DFT results

compound	functional	height of Zr relative to the top atomic plane of the clean surface [angstrom]	Zr displacement from the ideal lattice site [angstrom]	Zr–Ru nearest-neighbour distance [angstrom]	net Bader charge of Zr [e]	maximum host-atom displacement [angstrom]
Zr in place of one Ru atom 2.3 Å below the Ru(10-11) surface	rev-vdW-DF2	-2.21	0.07	2.61	1.44	0.14